When hexagonal Na3Sb in P63/mmc is calculated with GLLB-SC, the theoretical smallest direct gap is 1.897 eV. Experiment gives it a band gap of 1.1 eV (hexagonal, Na3As type, n-type). We ran DFT (PBEsol) on the (010) surface of Na$_{2}$SO$_{4}$-V (9.8 Å film) and found that its theoretical smallest direct gap is 4.489 eV.